Calculated properties

Compound	Space group	System	Theory	Result
monoclinic benzene (C6H6)	-	-	rev-vdW-DF2	computed band gap Eg 4.3 eV
CsLiFeS2	Cmme, No. 67	moments aligned ↑↑↓	DFT-PBEsol	mean nearest-neighbour (NN) spacing 2.585 Å
KAuTeSe2	C2/c	-	DFT-PBEsol	density 6.030 g/cm3; mean nearest-neighbour (NN) spacing 2.643 Å; unit-cell edge length a 6.725 Å; unit-cell parameter b 11.62 Å; lattice constant c 7.527 Å; β (conventional cell) 102.5 °
Ga4Al4P5As3	Pmm2	-	DFT-r2SCAN	V/N 21 Å^3/atom